Computed values

DFT-r2SCAN run on non-crystalline In-Ga oxide of metal composition In:Ga = 1:2, Ga atom (bonded to 4 O; to 5 O without the defect; 3.72 Å from the defect) at an O vacancy with one H 3.4 Å away (charge +1; as H on metal; the missing O was bonded to 1 In and 3 Ga; the metals nearest to the vacant site are Ga at 1.8 Å, Ga at 2.0 Å, Ga at 2.2 Å, In at 2.7 Å and Ga at 3.3 Å) (remark: such values missed their lab check; a learned potential made the glass) finished: ⁷¹Ga NMR quadrupolar coupling parameter C_Q = 12.3 MHz, electric-field-gradient (EFG) asymmetry η = 0.77
DFT-HSE06 run on diamond cubic Si in Fd-3m, Bi on Si's site next to a vacancy of Si, charge +1, spin 1, about Cs symmetry, nucleus: Si with 4 Si at 2.36 Å, 5.92 Å from the atom with the most spin, mean of 2 alike (remark: the ground state is unsure; the isotropic part lacks core polarization) finished: ²⁹Si A-tensor principal component of least magnitude = -3.43 MHz, middle principal silicon-29 HFC value by magnitude = -3.55 MHz, ²⁹Si HF tensor principal value Aii (largest in magnitude) = -6.84 MHz
PBEsol on HSE06 geometries run on α-GaN, complex of gallium-site magnesium and gallium-site boron, charge 0, spin 1/2, about C1 symmetry, nucleus: Ga with 4 N at 1.92 to 1.94 Å, 1.93 Å from the atom with the most spin finished: ⁶⁹Ga nuclear quadrupole coupling eQV_zz/h = 9.61 MHz, spin density integrated over the atom's Voronoi cell = -0.001 electrons
HSE06 on r2SCAN geometries run on GeTe in R3m, polar rhombohedral structure, in shear on (10-11) along [-12-10], other stresses relaxed (remark: the same calculation in r2SCAN missed its lab check; a rough estimate, from a coarse k-mesh; the functionals may not fail in the same way) finished: ideal shear strength τ_max (estimated at the strain where the r2SCAN stress peaks) = 2.49 GPa
PBE0-D3(BJ)/SMD//B3LYP-D4 run on the aqueous cleavage of the Ge-O bond of GeH(GeH3)2-OH (a cluster model of germanium) by acid hydrolysis with H3O⁺, 3 further explicit waters, etchant at 1 mol/L, associative path (remark: this method missed its lab check; rough, as its top isn't a saddle) finished: largest free energy barrier at 25 °C measured from the reactants or any preceding minimum = 26.2 kJ mol⁻¹, log10 of the Eyring rate constant per bond (s⁻¹) at 25 °C and 1 M etchant = 8.2
rev-vdW-DF2 run on the reaction CH3CH2OH* → CH3CHOH* + H* on Rh(111) precovered with 9.9 F per nm², 1.01 nm² cell (remark: this method missed its lab check on clean surfaces' barriers; it binds differently on the clean surface) finished: coverage-induced shift of the transition-state energy from its clean-surface value, both relative to the gas phase = -0.67 eV
DFT-r2SCAN run on bixbyite In2O3 in Ia-3, interstitial F, net spin 1 μB at charge 0 and 0 μB at charge -1 (remark: this method missed its lab check) finished: ε(0/-) − Ev = 0.30 eV, Ec − ε(0/-) = 1.37 eV
DFT-HSE06 run on wurtzite AlN in P63mc, Mo on Al's site, charge 0, spin 1/2, about Cs symmetry (remark: the ground state is unsure) finished: summed spin population Σρ(Al) = 0.05 electrons, summed spin population Σρ(Mo) = 0.79 electrons, summed spin population Σρ(N) = 0.15 electrons
r2SCAN+rVV10 on rescaled rev-vdW-DF2 geometries run on P out-diffusion at Si-terminated IrSi(011), axis convention b < a < c, θ(P) = 1.3 nm⁻², hop from the preferred site 0–2.15 Å deep to the preferred adsorption site (remark: not checked against measurements; a host atom moved far off its site; metastable, as a structure with a displaced host atom lies over 1 eV lower; a lower route may have been missed; the saddle leads to a state with a displaced host atom) finished: overall energy barrier without zero-point correction = 0.24 eV
r2SCAN+rVV10 run on (101)-oriented alpha-cristobalite SiO2 with 4.9 Q3 Si-OH surface sites per nm², band of the O-H stretch of hydrogen-bonded OH bonded to Al and Si (one mode per cell) at the reacting site after the step Al-O-H* + HfCl4 → Al-O-HfCl3* + HCl (earlier: AlMe3 monomer binds at O-H and loses Me as CH4, then H2O replaces the grafted group's Me with OH, releasing CH4 (twice)), supercell cross-section 1.6 nm² (remark: the product may have lower forms) finished: average interatomic distance in the bonds that stretch = 0.996 Å, Cartesian IFC between the bonded atoms in the bond direction = 33.8 eV/Å², HB length (H...Cl) = 2.05 Å
transition-state theory with Eckart tunneling on PBE0-D3(BJ)//ωB97X-D3(BJ) run on NbBr5 + SiH(CH3)3 → NbHBr4 + SiBr(CH3)3 (gas-phase ligand exchange) (remark: not checked against measurements) finished: log₁₀ of the rate coefficient in cm³ molecule⁻¹ s⁻¹ at 100 °C in the high-pressure limit = -19.7, log₁₀ of the rate coefficient in cm³ molecule⁻¹ s⁻¹ at 200 °C in the high-pressure limit = -18.7, log₁₀ of the rate coefficient in cm³ molecule⁻¹ s⁻¹ at 300 °C in the high-pressure limit = -18.1, log₁₀ of the rate coefficient in cm³ molecule⁻¹ s⁻¹ at 400 °C in the high-pressure limit = -17.7
r2SCAN+rVV10 run on Se-doped layered hexagonal Zn0.67Mg0.33O, held flat, with Se on 2.08% of anion sites, cell and ions relaxed to zero stress, single Zn32Mg16O47Se SQS cell (remark: not checked against measurements) finished: ΔE vs. wurtzite (B4) = 64.9 meV per formula unit
DFT-r2SCAN run on amorphous form of Ga2O3, O atom (bonded to 3 Ga at 1.86 to 1.91 Å), defect-free, melt-quenched sample 7 (remark: such values missed their lab check; a learned potential made the glass) finished: C_Q(¹⁷O) = 7.47 MHz, electric-field-gradient (EFG) asymmetry η = 0.06
DFT-HSE06 run on O_i defect in amorphous In-Ga oxide, cation ratio In:Ga = 1:1, where the defect of charge 0 is a peroxide species, first O coordinated to Ga at 1.91 Å and In at 2.38 Å, second to In at 2.12 and 2.13 Å (remark: a learned potential made the glass; not checked against measurements, and a related check on crystals missed; a single hole may be bound too weakly; one site in one model) finished: correlation energy U = -0.78 eV
RPBE ΔSCF on r2SCAN+rVV10 geometries run on clean NiSi(010) (Pnma setting, b the shortest axis), surface Si atom (bonded to 4 Ni and Si, and to C of the adsorbate; level with the adsorbate-free surface's top heavy atom) beside intact adsorbed RuCp2, at a coverage of 0.89/nm² (remark: its lab check passed, but had no case like this; the thin slab distorts; the surface is metastable, as it has a lower form; partly dissociated, with a bond stretched by over 18%) finished: Si 2p3/2 binding energy (referenced to the Fermi level, calibrated to one measured line) = 99.55 eV, EB(Si 2p3/2) − EB(substrate Si 2p3/2) = -0.12 eV
DFT-r2SCAN run on amorphous In-Ga-Zn oxide (In:Ga:Zn = 2:1:2), In atom (bonded to 5 O; 3.85 Å from the defect) (the lower in coupling of 2 such) at an O vacancy holding one H (charge +1; as H on metal; the missing O was bonded to 2 In and 1 Ga; nearest metals In at 2.0 Å, Ga at 2.0 Å, In at 2.1 Å, Ga at 3.2 Å and Zn at 3.6 Å) (remark: such values missed their lab check, which had only other elements; a learned potential made the glass; includes a lasting rearrangement of the glass) finished: ¹¹⁵In NQCC (C_Q) = -303 MHz, electric-field-gradient (EFG) asymmetry η = 0.43